Calculated properties

According to r2SCAN, orthorhombic CdMg2SSe2 [Imm2, #44] has a CBM effective mass of 0.21 m0.
At the LDA level, BeS [P-3m1] shows a CBM effective mass of 0.51 m0.
At the r²SCAN+D3(BJ) level, SO2 [Aea2] (at 1 GPa) shows a CBM effective mass of 2.10 m0.
According to rSCAN, monoclinic C12H6N2O2S2 [P21/c, #14] (remark: doubtful) has a CBM effective mass of 2.96 m0.